First-principles data

Formula & Theory & E_surf [J/m^2] & Chemical potential for surface clearing [eV] & Distance to the nearest boundary in the phase diagram [eV] & Segregation energy ΔE_seg [eV] \\
\hline
Bi impurity in strained Si(001) under Br (ε = +3%, Δμ_Br = −0.42 eV) & r2SCAN meta-GGA & 0.719 & -1.11 & 0.66 & -1.82 \\